First-principles data

formula	space group	case	theory	electron work function [eV]
Sn₄Ir₃	R-3m	(10-11) surface, film thickness 3.6 Å	optPBE-vdW	4.5
NiSc₂As	-	slab cut parallel to the (010) plane, ~9 Å thick, indexed on the ordered crystal's axes, outermost Ni replaced by Pt	DFT-r2SCAN	4.1
CuPt₂Y	I4/mmm	(100) surface, film thickness 6.1 Å	DFT-PBEsol	3.9
La₆C₂N	C2/m	(010) surface, film thickness 7.3 Å	MVS	2.4